Simulation summary

## aqueous [Ba(C6H4O2)(H2O)8], distorted bicapped square antiprismatic, singlet, ligand bound by 2 phenolic O; ligand, in any protonation state: catecholate
B3LYP-D4/C-PCM with no outer waters results
shortest bond length from Ba to the ligand's phenolic O: 2.783 Å
longest bond length from Ba to the ligand's phenolic O: 2.860 Å
shortest Ba–O(water) distance: 2.819 Å
longest Ba–O(H2O) bond: 2.988 Å